First-principles data

According to ωB97M-V//r2SCAN+rVV10, C2F6 adsorbed on α-cristobalite SiO2(101) with 4.9 single silanols per nm² (coverage 0.61 per nm², intact) (remark: the same calculation in r2SCAN+rVV10 missed its lab check) has an E$_{ad}$ (negative values indicate attraction to the surface) of -0.31 eV.
According to HSE06-D3//r2SCAN+rVV10, benzaldehyde adsorbed on hydroxylated monoclinic HfO2(-111), with 2.3 terminal OH and 2.3 bridging OH per nm² (coverage 0.76 × 10¹⁴ cm⁻², molecular state) (remark: not checked against measurements) has an E$_{ad}$ (negative values indicate attraction to the surface) of -1.48 eV.
According to rev-vdW-DF2//r2SCAN+rVV10, Ta(NtBu)(NEt2)3 adsorbed on Si(100)-(2×1), with one Cl on each dimer atom (coverage 0.42 × 10¹⁴ cm⁻², molecular state) (remark: not checked against measurements; the gap nearly closes, so it's sensitive to the cell and method) has an E$_{ad}$ (negative values indicate attraction to the surface) of -0.65 eV.
According to rev-vdW-DF2//r2SCAN+rVV10, Ti(OiPr)4 adsorbed on bare α-Al2O3(0001) (coverage 0.73 × 10¹⁴ cm⁻², molecular state) (remark: not checked against measurements) has an E$_{ad}$ (negative values indicate attraction to the surface) of -4.74 eV.
At the RPBE-D3//r2SCAN+rVV10 level, GaCl$_3$ on the hydroxylated (001) facet of anatase-phase TiO$_2$ carrying 4.7 terminal OH groups per nm² (coverage 0.78 × 10¹⁴ cm⁻², molecular state) (remark: not checked against measurements; the real surface's reconstruction is left out; counts from the monomer, though the vapour can be largely dimers) shows an E$_{ad}$ (negative values indicate attraction to the surface) of -1.47 eV.
At the RPBE level, Si$_2$H$_6$ on the bare TiN(100) surface (coverage 0.86 × 10¹⁴ cm⁻², molecular state) (remark: the same calculation in r2SCAN+rVV10 missed its lab check) shows an E$_{ad}$ (negative values indicate attraction to the surface) of 0.09 eV.
At the RPBE level, OH on unpassivated, bare Rh(111) (coverage 1.01 × 10¹⁴ cm⁻², molecular state) (remark: the same calculation in r2SCAN+rVV10 missed its lab check) shows an E$_{ad}$ (negative values indicate attraction to the surface) of -2.47 eV.
According to optB88-vdW//rev-vdW-DF2, CO(ad) on Mo(110) precovered with the same species at an areal density of 12.5 nm⁻² (A = 1.12 nm²) (remark: the same calculation in rev-vdW-DF2 missed its lab check on clean surfaces) has an adsorption energy, with more negative values meaning stronger binding of -0.93 eV and an adsorption energy difference from the bare surface (positive if weaker) of 0.98 eV.
At the ωB97M-V//r2SCAN+rVV10 level, O$_3$ on amorphous Si$_3$N$_4$ bearing NH$_2$ and NH at 4.3 and 4.3 per nm², respectively (coverage 0.86 × 10¹⁴ cm⁻², molecular state) (remark: not checked against measurements; one small patch, and a learned potential made the glass; the surface is metastable, as it has a lower form; at best metastable, as a reacted form is lower in r2SCAN+rVV10) shows an E$_{ad}$ (negative values indicate attraction to the surface) of -1.58 eV.
At the rev-vdW-DF2 level, aniline adsorbed on Ru(0001), with a full layer of H in fcc hollows (coverage 0.99 per nm², intact) (remark: not checked against measurements) shows an E$_{ad}$ (negative values indicate attraction to the surface) of -0.69 eV.
At the rev-vdW-DF2//r2SCAN+rVV10 level, graphene-adsorbed SiH$_2$I$_2$ (free-standing sheet, no substrate) (coverage 0.77 × 10¹⁴ cm⁻², molecular state) (remark: not checked against measurements) shows an E$_{ad}$ (negative values indicate attraction to the surface) of -0.41 eV.
At the r2SCAN+rVV10//rev-vdW-DF2 level, HF adsorbed on Si-terminated NiSi2(111) (remark: the same calculation in rev-vdW-DF2 missed its lab check) shows an adsorption energy, with more negative values meaning stronger binding of -0.20 eV.
According to ωB97M-V//r2SCAN+rVV10, N2H4 adsorbed on Si0.5Ge0.5(100), with OH on each dimer's Si and H on its Ge, on alternate sides of the row (coverage 0.82 per nm², intact) (remark: not checked against measurements; one random arrangement of the alloy) has an E$_{ad}$ (negative values indicate attraction to the surface) of -0.71 eV.
At the HSE06-D3//r2SCAN+rVV10 level, ZnEt2 adsorbed on hydroxylated monoclinic ZrO2(-111), with 4.5 bridging OH per nm² (coverage 0.75 × 10¹⁴ cm⁻², molecular state) (remark: not checked against measurements; a bond of the surface opens) shows an E$_{ad}$ (negative values indicate attraction to the surface) of -1.72 eV.
At the r2SCAN+rVV10//rev-vdW-DF2 level, SiCl3F adsorbed on Ru/Si-terminated CsCl-type RuSi(110) (remark: the same calculation in rev-vdW-DF2 missed its lab check) shows an adsorption energy, with more negative values meaning stronger binding of -0.49 eV and a ΔE$_{form}$ (ref. HF(g), SiH$_4$(g), HCl(g), H$_2$(g)) of -4.35 eV.
According to r2SCAN+rVV10//rev-vdW-DF2, HI adsorbed on Al/Ni-terminated NiAl(110) precovered with 10.7 O per nm² (0.94 nm² cell) (remark: the same calculation in rev-vdW-DF2 missed its lab check on clean surfaces; the surface itself rearranges; an adsorbed state may be short-lived) has an adsorption energy, with more negative values meaning stronger binding of -0.57 eV.